{"formula": "bare Cu(111)", "case": "surface Cu atom (bonded to 9 Cu, and to I of the adsorbate; level with the adsorbate-free surface's top heavy atom; one of 6 alike) beside reacted I2 (split into 2 × I (on Cu)), coverage 1.14 per nm²", "xc": "RPBE ΔSCF on r²SCAN+rVV10 geometries", "remark": "its lab check passed, but had no case like this; other products may be lower", "Cu 2p3/2 core-level binding energy relative to EF (calibrated against one experimental peak) [eV]": 932.70, "Cu 2p3/2 core-level shift with respect to the substrate line [eV]": -0.11}